Simulation summary

BEEF-vdW on rev-vdW-DF2 geometries run on bare Cu(111), ordered monolayer of the thiol C2H6S (R-SH → RS* + ½ H2, R = ethyl), 3.64 molecules per nm², 1 per cell (remark: not checked against measurements; without the metal adatoms that real thiolates bind) finished: reaction energy per molecule (from the uncoated surface and the gas, negative if favourable) = -0.79 eV
HSE06 (relaxed in HSE06) run on N occupying the oxygen site in a-InGaZnO₄, threefold O site in the pristine host, with Ga at 1.82 Å and In at 2.10 and 2.11 Å (remark: a learned potential made the glass; not checked against measurements, and a related check on crystals missed; the RPA puts such levels lower in energy; one site in one model) finished: transition level below conduction band (+1/-1) = 0.80 eV
HSE06-D3(BJ)//r2SCAN+rVV10 run on fluorine-passivated wurtzite ZnO(101̄0) with 11.9 fluorine atoms per nm², ligand transfer F* + SiCl2(CH3)2 → Cl* + SiFCl(CH3)2, which hands Cl to a top Zn atom (originally bonded to 4 F and 1 O), 1.34 nm² surface cell (remark: r2SCAN+rVV10 missed its lab check on barriers; a higher saddle may lie on the way; the surface is metastable, as it has a lower form) finished: activation barrier (from the adsorbed state) = 0.63 eV, transition-state energy (relative to the separated reactants) = -0.03 eV, reverse barrier (from the adsorbed products) = 1.45 eV, overall barrier (largest rise from any state to a later one, desorption included) = 0.63 eV
r2SCAN with HSE06 band edges run on alpha-aluminum fluoride, point defect O_F (remark: the host's gap may be too narrow; this method missed its lab check) finished: transition level above valence band (+1/0) = 1.90 eV, transition level below conduction band (+1/0) = 8.62 eV, transition level above valence band (0/-1) = 5.23 eV, transition level below conduction band (0/-1) = 5.28 eV
rev-vdW-DF2 run on reaction Co(Cp)* + H* → Co* + CpH* on Co/Si-terminated CoSi(100) (remark: this method puts whole depositions too far uphill) finished: reaction energy (each species adsorbed separately) = 1.49 eV
DD-PBE0 on HSE06 geometries run on monoclinic zirconia (space group P2₁/c, No. 14), Va_Zr-Va_O, charge -1, spin 1/2, on the O site with 3 Zr at a mean 2.09 Å, about C1 symmetry, nucleus: Zr with 7 O at 2.06 to 2.26 Å, 2.22 Å from the atom with the most spin (remark: this charge is never the stable one) finished: quadrupole coupling eQVzz/h of ⁹¹Zr = -27.0 MHz, net spin on the atom (in its Voronoi cell) = -0.013 electrons
transition-state theory with Eckart tunneling on ωB97M-V//ωB97X-D3(BJ) run on gas-phase formation of InH(CH₃)₂ and SiHCl₂CH₃ from In(CH₃)₃ and SiH₂Cl₂ via ligand exchange (remark: not checked against measurements) finished: log10 of the reaction probability per collision (100 °C, high-pressure limit) = -17.9, log10 of the reaction probability per collision (200 °C, high-pressure limit) = -15.5, log10 of the reaction probability per collision (300 °C, high-pressure limit) = -13.9, log10 of the reaction probability per collision (400 °C, high-pressure limit) = -12.7
HSE06-D3//r2SCAN+rVV10 run on SiMe3Cl adsorbed on 4H-SiC(0001), with one H on each top Si atom, molecular adsorbate, areal density 1.02 nm⁻² (remark: not checked against measurements) finished: adsorption energy (negative if bound) = -0.41 eV
r2SCAN+rVV10 run on a parallel bilayer of GaS on H-MoTe2 in AbA CaaC stacking, sites lettered from the bottom, anions in capitals, strained to a common lattice (remark: not checked against measurements) finished: valence band maximum relative to the vacuum above (at K) = -5.041 eV, share of the valence band maximum on layer 1 from the bottom = 100 %, share of the valence band maximum on layer 2 from the bottom = 0.00 %, conduction band minimum relative to the vacuum above (at K) = -3.915 eV, share of the conduction band minimum on layer 1 from the bottom = 100 %, share of the conduction band minimum on layer 2 from the bottom = 0.00 %
PBEsol run on H-terminated Si(100)-(2×1) (one H per dimer atom), band of the C-C stretch of CH3 bonded to C (mixed with the rock of CH3 bonded to N; rock of CH3 bonded to C; one mode per cell) at the reacting site after the step Si-H* + Hf(NEtMe)4 → Si-NEtMe* + HfH(NEtMe)3, cell area 1.2 nm² (remark: the product may have lower forms) finished: harmonic wavenumber = 901 cm-1
HSE06 run on hexagonal gallium nitride, point defect Be_Ga, spin-polarized, total moment 1 μB at charge state 0 and 0 μB at charge state -1 (remark: this level is far from its measurements; such barriers missed their lab check, and real ones can be far lower) finished: classical capture barrier from the configuration-coordinate curves (electron capture at charge 0) = 1.22 eV
transition-state theory on rev-vdW-DF2//r2SCAN+rVV10 (no better than guessing on published processes) run on clean Mo(110) vs. amorphous SiO₂ with 4.1 OH/nm², initial uptake of bis(ethylbenzene)molybdenum after the inhibitor butanal (100 Pa; a full layer wherever it stays), precursor pressure at the surface 10 Pa (remark: this method missed its lab check on sticking probabilities; first steps on ideal surfaces, not a film's selectivity; one patch of a glass that a learned potential made; the limits are for a further step that takes 1 s or no time; the slab has a lower form; this approach missed its lab check on selectivity; uptake on Mo(110) may be too high; uptake on SiO2 is rough) finished: lower limit of log10 of the uptake rate on Mo(110) over that on SiO2 (150 °C) = -27.7, lower limit of log10 of the uptake rate on Mo(110) over that on SiO2 (250 °C) = -22.4, lower limit of log10 of the uptake rate on Mo(110) over that on SiO2 (350 °C) = -18.9, upper limit of log10 of the uptake rate on Mo(110) over that on SiO2 (150 °C) = -25.3, upper limit of log10 of the uptake rate on Mo(110) over that on SiO2 (250 °C) = -17.9, upper limit of log10 of the uptake rate on Mo(110) over that on SiO2 (350 °C) = -12.8
r2SCAN+rVV10 run on bare α-Al2O3(0001), reaction H2 → H* + H* (dissociative adsorption), 1.37 nm² cell finished: Bader charge of the reacting O atom at the transition state = -1.58 e, Bader charge of the reacting Al atom at the transition state = 2.55 e
HSE06 on r2SCAN+rVV10 geometries run on layered hexagonal GaN alloyed with La (33.3% of the cation sublattice), flat layers imposed, zero stress, one Ga₃₂La₁₆N₄₈ special quasirandom structure (SQS) (remark: not checked against measurements) finished: energy relative to the wurtzite phase = 278.9 meV per formula unit
PBEsol run on single Ru adatom on Rh(111) covered by one pseudomorphic Ir layer (remark: not checked against measurements; functionals disagree on its spin; the added element's arrangement is assumed) finished: hopping diffusion barrier in the easiest direction = 0.324 eV
r2SCAN+rVV10 run on Cu₂O(100) surface bearing 5.6 bridging OH groups per nm², representing the native oxide of copper, reaction WF6 → WF5* + F* (with one of the surface's OH pulled off it and onto the W in the product's settled form, so that the unit has no bond to the surface), 1.43 nm² supercell finished: Bader charge of the reacting Cu atom at the transition state = 0.64 e, Bader charge of the reacting O atom at the transition state = -1.17 e, Bader charge of the reacting W atom at the transition state = 3.23 e, Bader charge of the reacting F atom at the transition state = -0.74 e
r2SCAN-D4//ωB97X-D3(BJ) run on reaction IrO₂H₂(g) + e⁻ → IrO₂H⁺(g) + H⁻(g) + e⁻ (remark: not checked against measurements) finished: thermochemical threshold energy at 0 K = 12.01 eV
LDA run on wurtzite AlN with La on 25% of the cation sites, with the dopants filling adjacent basal planes in turn, stress-free, Al36La12N48 cell (remark: the cell is held, and may deform if free) finished: static permittivity perpendicular to c (at fixed strain) = 15.02, static permittivity along c (at fixed strain) = 14.68
r2SCAN ΔSCF run on α-quartz silica, Va_Si-Va_O, charge 0, atom: Si with 4 O at 1.61 to 1.69 Å, 1.4 Å from the defect (remark: such values missed their lab check; the pair came apart as it relaxed; the frozen core may make Si's shifts 10 to 20% too large) finished: core-level Si 2p binding-energy shift (relative to the perfect crystal) = 0.56 eV, initial-state part of the Si 2p shift (relative to the perfect crystal) = 0.66 eV, final-state (screening) part of the Si 2p shift (relative to the perfect crystal) = -0.10 eV
ωB97M-V//r2SCAN+rVV10 run on tBuOH adsorbed on Si0.5Ge0.5(100)-(2×1), with one H on each dimer atom, molecular adsorbate, areal density 0.82 nm⁻² (remark: not checked against measurements; one random arrangement of the alloy; at best metastable, as a reacted form is lower in r2SCAN+rVV10) finished: adsorption energy (negative if bound) = -0.41 eV
rev-vdW-DF2 run on Si-terminated hexagonal MoSi₂(101̄1) with adsorbed (CH₃)₃CN finished: shortest bond from adsorbate N to surface Si = 1.85 Å, shortest bond from adsorbate N to surface Mo = 2.27 Å, longest C-C bond length within the adsorbate = 1.54 Å, C-N bond length within the adsorbate = 1.52 Å
a collision-limit estimate on ωB97M(2)//PBE0-D3(BJ) run on gas-phase reaction MnCp(CO)2(PMe3) → MnCp(CO)2 + PMe3 (remark: not checked against measurements; far from the other functionals; a ground state's spin is unsure) finished: log10 of an upper bound on the high-pressure rate constant in s⁻¹ (200 °C) = -15.4, log10 of an upper bound on the high-pressure rate constant in s⁻¹ (300 °C) = -9.1, log10 of an upper bound on the high-pressure rate constant in s⁻¹ (400 °C) = -4.7
PBEsol on r2SCAN+rVV10 geometries run on a vacancy of Ga paired with O in place of N at the 180° domain wall on (10-10) in wurtzite GaN, the zigzag inversion boundary IDB*, charge -2, defect at (0.333, 0.667, 0) and (0.333, 0.667, -0.5) of the non-polar parent's cell, one defect per 99 Å² of wall, wall moving held flat (remark: not checked against measurements; the defect partly reverses its neighbours; uncorrected for its images' field, which can attract the wall) finished: barrier for the wall to step through the defect (easier direction) = 2.063 eV, barrier for the wall to step through the defect (harder direction) = 2.602 eV, highest overall climb for the wall to pass the defect (easier direction) = 3.555 eV, highest overall climb for the wall to pass the defect (harder direction) = 4.534 eV
RPBE//rev-vdW-DF2 run on *CH₂NH₂ → *CHNH₂ + *H over Ir(111) finished: activation barrier from the adsorbed reactant = 0.61 eV
HSE06 run on molybdenite (molybdenum disulfide) (space group P6₃/mmc, No. 194), point defect Agᵢ, Δμ_i = 0 for all elements, relative to the elemental phases (remark: a lower state may be missing; not checked against measurements) finished: formation energy with Fermi level in mid gap = 1.90 eV, most stable charge with Fermi level in mid gap = 1 e, formation energy with Fermi level at valence band top (charge +1) = 1.18 eV, formation energy with Fermi level at valence band top (charge 0) = 2.47 eV
rev-vdW-DF2//PBE0-D3(BJ) run on gas-phase reaction Al(C2H5)2Br → AlH(C2H5)Br + C2H4 (remark: the same calculation in ωB97M-V missed its lab check on main-group barriers; the saddle lies below the separated products) finished: activation enthalpy at 298 K (one step) = 116.7 kJ/mol
ωB97M-V/SMD//B3LYP-D4 with no outer waters run on aqueous conversion of [Zn(C2H3O3)(H2O)4]⁺ (octahedral, singlet, ligand bound by 1 alcohol OH and 1 carboxyl O, protonated at coordinated alcohol O) to [Zn(C2H3O3)(H2O)3]⁺ (trigonal bipyramidal, singlet, ligand bound by 1 alcohol OH and 1 carboxyl O, protonated at coordinated alcohol O), balanced by liquid water; ligand, in any protonation state: glycolate (remark: not checked against measurements) finished: standard Gibbs energy change at 25 °C = 6.1 kJ/mol
LAK ΔSCF on r2SCAN geometries run on a-In–Ga–Zn–O with cation ratio In:Ga:Zn = 2:1:1, O atom (of a hydroxyl; neighbours Ga at 1.89 Å (which has 4 O), Zn at 2.17 Å (5 O), In at 2.19 Å (5 O); H at 1.012 Å; 1.01 Å from the defect) at interstitial H (charge +1; as a hydroxyl; nearest metals Ga at 2.5 Å, In at 2.6 Å, In at 2.6 Å, Zn at 2.8 Å and In at 2.9 Å) (remark: a learned potential made the glass; without the cell's charged background, about 0.2 eV higher per unit of positive charge) finished: core-level O 1s binding-energy shift (relative to its element's mean in the defect-free film) = 1.67 eV
PBEsol run on periodic (111) heterostructure of alternating SrTiO₃ and LaAlO₃ perovskite layers, 3/1 periodicity in cation planes, stress-free cell, space group P1, pseudocubic frame with a ≤ b ≤ c (remark: not checked against measurements; omits the quantum motion that keeps real SrTiO3 non-polar) finished: mean polar displacement of Ti along a = 0.027 Å, mean polar displacement of Ti along b = 0.024 Å, mean polar displacement of Ti along c = 0.023 Å
rev-vdW-DF2 run on Al(CH3CH(CH2)CH3)Cl adsorbed on Al/Rh-terminated RhAl(110) finished: net Bader charge on the adsorbate = 0.39 e, work function change on adsorption (one adsorbate per 1.01 nm²) = -0.11 eV, highest harmonic wavenumber of the adsorbate = 2997 cm-1
r2SCAN run on a-In–Ga–Zn–O with cation ratio In:Ga:Zn = 2:1:2, Zn atom (bonded to 4 O; 3.97 Å from the defect) at an O vacancy (charge 0; the missing O was bonded to 1 In, 1 Ga and 1 Zn; nearest metals Ga at 1.6 Å, Zn at 1.6 Å, In at 2.0 Å, In at 3.5 Å and Ga at 3.6 Å) (remark: not checked against measurements; a learned potential made the glass; with the core hole its sign may differ) finished: initial-state Zn 1s binding-energy shift (relative to its element's mean in the defect-free film) = 0.09 eV, initial-state Zn 1s binding-energy shift (relative to the same atom without the defect) = -0.02 eV
r2SCAN+rVV10 run on clean NiSi(010) (Pnma setting, b the shortest axis), B atom (bonded to 4 H and B, and to 2 Ni of the surface) of intact adsorbed B2H6, at a coverage of 0.89/nm² (remark: the thin slab distorts; the surface is metastable, as it has a lower form; at best metastable, as a reacted form is lower; a bond of the surface opens) finished: shortest bond length B-H = 1.29 Å, longest bond length B-H = 1.37 Å, bond length B-B = 1.78 Å, shortest bond length B-Ni (to the surface) = 2.14 Å, longest bond length B-Ni (to the surface) = 2.20 Å, height above the adsorbate-free surface's top heavy atom = 1.9 Å